DFT results

crystal; symmetry; functional; remark; magnetization M [μ_B/atom]
Bi2Sb2Se3; R-3m; optB86b-vdW; -; 0.00
SmIrSb; Pnma; r2SCAN+rVV10; 4f moments left out; 0.00
CeNiTl; P-62m; DFT-r2SCAN; the magnetic order is undecided; 0.00
Ti3IrO; Cmcm; DFT-r2SCAN; -; 0.00
La2AsI2; P-3m1; rev-vdW-DF2; -; 0.00
YGG garnet; -; DFT-r2SCAN; -; 0.00
SrSmCoO4; I4mm; r2SCAN+U; 4f moments left out; 0.00
CrZr2O6; P-1; r2SCAN+U; -; 0.22
Cu6TaNbSe8; P-4m2; DFT-r2SCAN; -; 0.00
ScPtCu2; I4/mmm; DFT-r2SCAN; -; 0.00
γ-platinum dibismuthide; -; rev-vdW-DF2; -; 0.00
half-Heusler titanium nickel stannide; -; DFT-r2SCAN; -; 0.00
Ta3V2B6; Cmmm; DFT-r2SCAN; -; 0.00
Fe4O5; Cmcm; r2SCAN+U; -; 0.00
TiV2O7; Pa-3; DFT-HSE06; -; 0.00
V4WCr; Cmmm; DFT-r2SCAN; -; 0.00